Computed values

Compound & Symmetry & Theory & Volume per atom [Å3/atom] \\
\hline
SnGeC₄ & P-3m1, trigonal & GGA-PBEsol & 10.6 \\